underdense amorphous InGaZnO4 of density 4.75 g/cm³, In atom (with a share of the trapped electrons; neighbours O at 2.13, 2.15, 2.19, 2.22 and 2.46 Å; nearest metal Ga at 2.62 Å; 3.14 Å from the defect) at interstitial H (charge -1; as a hydroxyl; nearest metals Ga at 2.4 Å, Zn at 2.5 Å, In at 2.5 Å, Zn at 3.0 Å and In at 3.0 Å); LAK ΔSCF on r²SCAN geometries (remark: not checked against measurements; a learned potential made the glass; it may ionize in a larger cell; metals trap two of the electrons, and in HSE06 such forms are almost never as stable as charge +1; without the cell's charged background, about 0.2 eV higher per unit of positive charge); In 3d core-level binding energy shift relative to the In average in the defect-free film -0.80 eV